Calculations on the reaction O-H* + Al(iBu)3 → O-Al(iBu)2* + isobutane (Al(iBu)3 = triisobutylaluminium) at a full inhibitor layer of (dimethylamino)trimethylsilane (bound by SiMe3(NMe2) + H* → SiC3H9* + C2H7N; 2.8 per nm²), less one molecule per cell, on amorphous SiO2 with 4.1 OH/nm² (1.45 nm² cell, gas at 10 Pa) with transition-state theory on optB88-vdW//r²SCAN+rVV10 (remark: not checked against measurements; one patch of a glass that a learned potential made; the slab has a lower form; with estimated vibrations) yield an Arrhenius E_a of the reaction from the adsorbed state at 250 °C of 0.69 eV, a log10 k_fwd (k_fwd in s⁻¹, adsorbed reactant) at 250 °C of 6.4, a log k_b (base 10, backward reaction, s⁻¹) at 250 °C of -10.9, a −k_B d ln k_des/d(1/T) of the gaseous product at 250 °C of 0.46 eV, a log10(k_des/s⁻¹) of the gaseous product at 250 °C of 10.9 and a log10 of the probability of reaction per gas-surface collision at 250 °C of -2.0. Calculations on the reaction TaCl5 → TaCl4* + Cl* at a full inhibitor layer of aniline (bound by aniline → C6H6N* + ½ H2; 2.7 per nm²) on clean W(110) (1.48 nm² cell) with r²SCAN+rVV10 (remark: an unconfirmed saddle) yield a q_Bader of the reacting W atom at the transition state of 0.21 e, a q_Bader of the reacting Ta atom at the transition state of 2.38 e and a q_Bader of the reacting Cl atom at the transition state of -0.66 e. Calculations on MoCl5 adsorbed on a full inhibitor layer of butanethiol (bound by BuSH + OH* → C4H9S* + H2O; 3.3 per nm²), less one molecule per cell, on amorphous HfO2 with 6.7 OH/nm² (1.19 nm² cell) with r²SCAN+rVV10 (remark: not checked against measurements; includes a rearrangement of the surface; one patch of a glass that a learned potential made) yield a non-dissociative adsorption energy (negative if bound) of -1.68 eV. Calculations on the reaction C6H5S* + H2 → PhSH + H* at a full inhibitor layer of benzenethiol (bound by PhSH → C6H5S* + ½ H2; 2.8 per nm²) on bare TiN(100) (1.78 nm² cell, gas at 10 Pa) with transition-state theory on rev-vdW-DF2//r²SCAN+rVV10 (remark: r2SCAN+rVV10 missed its lab check on layers' densities and losses) yield an Arrhenius E_a of the reaction from the adsorbed state at 250 °C of 0.83 eV, a log10 k_fwd (k_fwd in s⁻¹, adsorbed reactant) at 250 °C of 4.6, a log k_b (base 10, backward reaction, s⁻¹) at 250 °C of 12.6 and a log10 of the probability of reaction per gas-surface collision at 250 °C of -16.8.